DFT results

HSE06@PBE gives orthorhombic cadmium selenite (CdSeO3) in Pnma, #62 a calculated direct band gap of 4.735 eV. HSE06@PBE predicts that CsSrCl3 in Cmcm has a calculated direct band gap of 6.820 eV. DFT (r2SCAN) predicts that cubic carbon (C) in Fd-3m, #227 (+2% (110) biaxial strain) has a calculated direct band gap of 5.337 eV. When unstrained C (diamond, Fd-3m) is measured, the smallest direct gap is 7.12 eV (single crystal, 133 K, reflectance). DFT (PBEsol) gives a sheet of Sb2S3 (+4.8% uniaxial strain along a shortest lattice vector, other dimensions held) a calculated direct band gap of 0.873 eV. PBE0@PBE gives Rb2Y2S3O in Pm a calculated direct band gap of 4.055 eV. HSE06@PBE predicts that rhombohedral SbI3 in R-3 (+3% biaxial strain in the (0001) plane, other dimensions held) has a calculated direct band gap of 2.584 eV. In the lab, unstrained SbI3 (R-3) shows a band gap of 2.2 eV. revPBE predicts that CsNaF2 in R-3m has a calculated direct band gap of 5.567 eV. DFT-LDA predicts that monoclinic Ge4SSe2Te in Pm, #6 (uniaxial strain ε = +0.75% along [100]) has a calculated direct band gap of 0.823 eV.